r2SCAN run on W₂SSe₃, 2D sheet finished: a-axis lattice constant = 3.282 angstrom, b = 5.680 angstrom, mean nearest-neighbour distance = 2.472 angstrom, height difference Δz between the highest and lowest atoms = 3.378 angstrom
r2SCAN run on sudburyite (palladium monoantimonide) (space group P6₃/mmc), starting from the P63/mmc structure finished: a-axis lattice constant = 4.109 angstrom, cell parameter along the c axis = 5.646 angstrom, density = 9.182 g/cc, mean nearest-neighbour distance = 2.760 angstrom, d_min(Pd–any atom) = 2.760 angstrom; vs experiment: a = 4.078, c = 5.593 Å (NiAs type, 298 K), density = 9.41 g/cm³ (sudburyite, calculated from X-ray cell)
r2SCAN+rVV10 run on TlBiMo₂O₆ (space group Pmm2), (100)-plane biaxial strain: +1.5% finished: a-axis lattice constant = 4.089 angstrom, b = 8.171 angstrom, cell parameter along the c axis = 3.967 angstrom, density = 8.785 g/cc, mean nearest-neighbour distance = 2.110 angstrom, d_min(O–first shell) = 1.932 angstrom
PBE run on LaMn₂Pt₂As₆ (space group C2/c) finished: a-axis lattice constant = 8.930 angstrom, b = 8.374 angstrom, cell parameter along the c axis = 11.53 angstrom, β (conventional cell) = 101.5 deg